First-principles data

## low-density amorphous InGaZnO4 (4.75 g/cm³) with one O atom replaced by F, O site originally coordinated by two Ga at 1.86 and 1.89 Å and one In at 2.23 Å
HSE06 (relaxed in HSE06) results
remark: a learned potential made the glass; not checked against measurements; one site in one model
(−/+) defect level below the bottom of the conduction band: -0.36 eV